DFT results

hexagonal close-packed magnesium metal, Pb_Mg defect, 1 of 36 replaced by DFT (PBEsol) (remark: doubtful) => substitution energy -0.35 eV
tetragonal Ba7Bi3O2 (barium bismuth oxide) [I4/mmm] by DFT (r2SCAN) => lattice constant a 5.379 Å, lattice constant c 29.49 Å